First-principles data

ωB97X-D3(BJ) predicts that the product complex of the gas-phase ligand exchange Co(acac)2 + SiH2Cl2 → Co(acac)Cl + SiH2ClOC(CH3)(CHC(CH3)(O)) (quartet; acac: acetylacetonate) has a Co-O bond length (bond that breaks during the reaction) of 3.05 Å, a Mayer bond index of the Co-O bond that the reaction cleaves of 0.00, a Si-Cl bond length (bond that breaks during the reaction) of 3.59 Å, a Mayer bond index of the Si-Cl bond that the reaction cleaves of 0.04, a d(Co–Cl) for the bond formed by the reaction of 2.23 Å and a cobalt-chlorine bond order from Mayer analysis for the bond that the reaction forms of 0.74.